Within DFT (PBEsol), GeSi2O6 (space group C2) (+3% biaxial strain in the (001) plane) is found to have an energy relative to the unstrained cell of 4.654 meV/atom and a mean in-plane stress, positive in tension of 2.054 GPa.